Formula; Case; Theory; Remark; Result
Ga₂O₃ in the amorphous state; Ga atom (bonded to 4 O at 1.81 to 1.89 Å), no defects, quench #1; HSE06 on r2SCAN geometries; "such values missed their lab check; a learned potential made the glass"; ⁷¹Ga quadrupolar coupling constant C_Q 19.9 MHz
amorphous SiO₂ with 4.1 OH/nm²; "RuO4 adsorbed on a full inhibitor layer of butanoic acid (bound by nPrCOOH + OH* → C4H7O2* + H2O; 3.4 per nm²), less one molecule per cell,, 1.45 nm² of surface per supercell"; transition-state theory on rev-vdW-DF2//r2SCAN+rVV10; "not checked against measurements; one patch of a glass that a learned potential made; the slab has a lower form; with estimated vibrations"; "activation energy for molecular desorption from the Arrhenius equation at 250 °C 0.27 eV; log10 of the rate constant for non-dissociative desorption in s⁻¹ at 150 °C 12.1; log10 of the rate constant for non-dissociative desorption in s⁻¹ at 250 °C 12.8"